First-principles data

With TASK on r²SCAN geometries, we obtain for GaAs (F-43m) with Hg on 6.25% of the Ga sites (1.4×10²¹ cm⁻³) (periodic array of neutral dopants, at the undoped r2SCAN lattice, no spin-orbit coupling) (remark: not checked against measurements; the mass is rough, as the band is strongly mixed) a band velocity relative to the undoped band's (corrected for the array's band folding, at the Fermi surface) of 0.96. With r2SCAN meta-GGA, we obtain for Zn2SnO4 (P4122):Hf_Zn 6.25%, 1.5×10²¹ cm⁻³ (charge-neutral periodic doping, site bonded to 6 oxygen atoms, cell fixed to the undoped r2SCAN lattice, dopant site symmetry 2, no spin-orbit interaction) (remark: not checked against measurements; another form is close in energy, and other methods may prefer it) a band velocity relative to the undoped band's (corrected for the array's band folding, at the Fermi surface) of 0.93, a spectral weight kept by the unfolded band (at the Fermi surface) of 96 %, a share of the band on Hf (at the Fermi surface) of 1.7 % and a share of the band on the replaced atom before doping (at the Fermi surface) of 0.8 %. With r2SCAN meta-GGA, we obtain for c-SrTiO3:Nb (Pm-3m) with Nb_Ti on 6.25% of Ti sites, 1.0×10²¹ cm⁻³ (periodic neutral impurities, r2SCAN lattice of the undoped host, spin-orbit coupling neglected) (remark: not checked against measurements; forms that distort the whole host were lower) a band velocity relative to the undoped band's (corrected for the array's band folding, at the Fermi surface) of 1.03, a spectral weight kept by the unfolded band (at the Fermi surface) of 97 %, a share of the band on Nb (at the Fermi surface) of 5.0 % and a share of the band on the replaced atom before doping (at the Fermi surface) of 6.1 %. With r2SCAN meta-GGA, we obtain for Zn2SnO4 (P4122):W_Sn 25%, 3.1×10²¹ cm⁻³ (periodic neutral impurities, r2SCAN lattice of the undoped host, spin-orbit coupling neglected) (remark: not checked against measurements; dopant states pin the Fermi level, so the carrier count is an estimate) a band velocity relative to the undoped band's (corrected for the array's band folding, conduction band, at the level that one electron per dopant would reach) of 0.95, a spectral weight kept by the unfolded band (conduction band, at the level that one electron per dopant would reach) of 84 %, a share of the band on W (conduction band, at the level that one electron per dopant would reach) of 6.4 % and a share of the band on the replaced atom before doping (conduction band, at the level that one electron per dopant would reach) of 5.5 %.